Computed values

PBE0-D3(BJ) predicts that gaseous ZrPh(OMe)3 has a R(Zr-C), central atom-ligand of 2.247 Å, a R(Zr-O), central atom-ligand of 1.918 Å, a q(Zr) of the central atom, IAO of 1.54 e and a net atomic charge of the central zirconium atom by Bader partitioning of 2.54 e.

r2SCAN+rVV10 predicts that the removal of one surface atom as Ru(g) on initially bare Ru(0001), after adsorbing 7.9 N per nm² (0.76 nm² cell) (remark: not checked against measurements; an upper bound) has a removal energy at the easiest site found, with any ligands taken from the surface of 8.70 eV.